DFT results

Calculations on V<sub>4</sub>Si<sub>2</sub>N (Pbam) with r2SCAN meta-GGA yield an elastic constant (C11) of 415 GPa, an elastic constant (C12) of 140 GPa, an elastic constant (C13) of 154 GPa, an elastic constant (C22) of 392 GPa, an elastic constant (C23) of 110 GPa and an elastic constant (C33) of 307 GPa.

With r2SCAN meta-GGA, we obtain for Pt<sub>2</sub>Pd<sub>8</sub>Te (C2/m) an elastic constant (C44) of 67.1 GPa, an elastic constant (C55) of 26.1 GPa, an elastic constant (C66) of 53.3 GPa, an elastic constant (C15) of -17.7 GPa, an elastic constant (C25) of -7.6 GPa and an elastic constant (C35) of 18.0 GPa.